Computed values

Calculations on AlF3 in Pm-3m (-3% biaxial strain in the (001) plane) with DFT (LDA) yield an energy relative to the unstrained cell of 28.09 meV/atom and a mean in-plane stress, positive in tension of -13.38 GPa.
With DFT-r2SCAN, we obtain for ordered Cd0.5Hg0.5S in P3m1 (+2.4% biaxial strain in the (10-10) plane) (remark: without LO-TO splitting) a top optical phonon of 281 cm-1.